Computed values

- SnGe₂N₄ in Pm, -2.25% uniaxial strain along [100], other dimensions held: PBE (remark: doubtful) hole effective mass (harmonic mean over directions) 2.084 mₑ
- V₆BC₃ in P3̄m1: PBE a-axis lattice constant 2.942 Å, lattice parameter c 27.66 Å